First-principles data

Cu5Al, (10-10)-oriented film, t_film ≈ 8 Å, surface ∥ parent {11-20}_hex, Co replacing the outermost Cu by r²SCAN => net magnetic moment μ 0.59 μB/atom
SnSi4Ge5 [R3m], neutral Li interstitial, 30-atom cell by HISS (remark: doubtful) => density of states N(E) averaged over approximately E_F ± 0.4 eV 0.181 states/eV per atom
TaRh2Al [P4/mmm, no. 123], (110) slab, film thickness 6.1 Å by DFT-LDA (remark: doubtful: it includes the strain energy of another functional's geometry) => surface energy 2.88 J/m²
Ni3Cu [Pmm2, no. 25], Au(Ni) center (site 1 of 3), 1 in every 24 substituted by r²SCAN => cell length a 2.484 Å, b 4.083 Å, lattice parameter c 4.332 Å, mean dopant–neighbour distance over the 12 closest atoms 2.567 Å, change in average atomic volume 2.272 %
Pd5Au2Te [C2/m], Cu substituting for Pd (next to 8 Pd and 4 Te), 1 in 20 by r²SCAN => density of states N(E) averaged over approximately E_F ± 0.4 eV 0.533 states/eV per atom
TiAu8 [I4/mmm, no. 139] by HSE => ΔH_f -0.08 eV atom⁻¹
Cu6ZnGa [P-6m2, no. 187] by GGA-PBEsol => density of states N(E) averaged over approximately E_F ± 0.4 eV 0.292 states/eV per atom
LaZnRhGe2 [I-4m2], neutral C interstitial, 25-atom cell, from the pure elements by HSE (remark: doubtful: it includes the strain energy of another functional's geometry) => defect formation enthalpy ΔH_f 3.08 eV
Mg2MnAu9 [P4/mmm, no. 123], Mg(Au) (q = 0) center (site 1 of 4), 24 atoms per supercell, pure elements as reference by GGA-PBEsol => defect formation enthalpy ΔH_f -0.76 eV
wolframite-type indium vanadate [P2/c, no. 13], C(O) center (4-fold site), 1 in every 32 substituted by GGA-PBEsol => substitutional energy 5.93 eV
MoW5Fe2S8 [P1, no. 1] by GGA-PBEsol => net magnetic moment μ 0.42 μB/atom
SrIrZnSn [R3m, no. 160] by GGA-PBEsol => elastic stiffness c13 34.53 GPa, elastic stiffness c33 86.08 GPa, elastic stiffness c44 23.17 GPa, Poisson's ratio from the Hill-averaged bulk and shear moduli 0.317, polycrystalline longitudinal sound velocity 3.605 km s⁻¹, polycrystalline transverse sound velocity 1.868 km s⁻¹
MgHg4Te5 [R3m], (010) surface, 4.6 Å film by AM05 => conduction band minimum below the vacuum level 3.32 eV
Ag2FeCuAs2O8 [P-4] by GGA-PBEsol => density of states N(E) averaged over approximately E_F ± 0.4 eV 0.246 states/eV per atom, spin polarization P close to the Fermi level -75.58 %, max. atomic spin moment m_s 3.508 Bohr magnetons, ΔH_mix relative to AgCuAsO4 (I-4) and AgFeAsO4 (I-4) -12.20 meV atom⁻¹
MnFe2F8 [I-42m, no. 121], (101) slab, film thickness 4.3 Å by GGA-PBEsol (remark: not the ground state) => density of states N(E) averaged over approximately E_F ± 0.2 eV 0.542 states/eV per atom, spin polarization P close to the Fermi level -24.59 %, max. atomic spin moment m_s 3.592 Bohr magnetons
MnAl [Pmma], (100) surface, 8.5 Å film by PBEsol+SOC => surface energy 1.93 J/m²